Calculated properties

MnMoN4Sr2 in Pmmn was studied in r2SCAN (remark: without LO-TO splitting), where its top zone-centre optical mode equals 883 1/cm.